DFT results

MS2 gives the neutral point defect Al_Ga (site 1 of 4) in ordered Ga0.625Al0.375Sb (Cmm2) (32-atom simulation cell) a calculated maximum bandgap in the neighbourhood of the Fermi energy of 0.828 eV and a calculated energy gap between occupied and unoccupied states of 0.828 eV.